formula	symmetry	functional	result
tetragonal AlAuFe2	P4mm	r2SCAN	optical reflectivity R at 450 nm 51 %; optical reflectivity R at 550 nm 54 %; optical reflectivity R at 633 nm 53 %; optical reflectivity R at 650 nm 52 %
tetragonal PdNi4Ca2As3	P-4m2	r2SCAN	Vzz(Ca) -0.53 ×10²¹ V/m²; Ca quadrupolar asymmetry parameter ηQ 0.28; magnitude of CQ(Ca) 0.523 MHz; highest NQR transition frequency for Ca 0.111 MHz
D019 GaMn3	P63/mmc	r2SCAN	average Bader volume of Mn 13.7 Å³; average Bader volume of Ga 17.1 Å³
triclinic V2HgO2F8	P-1	r2SCAN+rVV10	calculated smallest direct gap including spin–orbit coupling (SOC) 3.23 eV
monoclinic PdTlSe	C2/m	r2SCAN+rVV10	bare conduction-electron plasma energy Ep 1.66 eV; smallest principal value of unscreened ħω_p 0.86 eV; lowest-energy plasmon 10.63 eV; interband threshold energy Eib 0.54 eV; percentage of solar radiation absorbed by an opaque slab 51 %; T_vis of a 10 nm film 25 %
Sr3Ge2B6O16	P-1	r2SCAN + SOC	VB spin splitting 0.00 meV; spin-splitting coefficient αVB 0.00 eV Å; spin splitting of the conduction band 0.00 meV; spin-splitting coefficient αCB 0.00 eV Å
trigonal Ti2NpK3O8	P-3m1	r2SCAN+U	Vzz(Ti) -5.55 ×10²¹ V/m²; Ti quadrupolar asymmetry parameter ηQ 0.00; magnitude of CQ(Ti) 33.1 MHz; highest NQR transition frequency for Ti 7.10 MHz
HfTiSnC	P-6m2	r2SCAN	calculated energy gap including spin-orbit interaction 0.00 eV